tetragonal BiMgRb (P4/nmm, No. 129) was studied in HSE06, where its atomic volume equals 36 Å3/atom.
Within r2SCAN, the (11-20) face of trigonal ordered BaCd0.5Zn0.5OS (P3m1, No. 156) (thickness t = 6.1 Å) is found to have a calculated bandgap of 2.6 eV.